First-principles data

rev-vdW-DF2 run on HI adsorbed on I-precovered Rh(111) with 6.0 I atoms per nm², surface cell area 1.01 nm² (remark: this method missed its lab check on clean surfaces; an adsorbed state may be short-lived) finished: change in adsorbate binding energy from the clean surface (positive = weakened, negative = strengthened) = 0.19 eV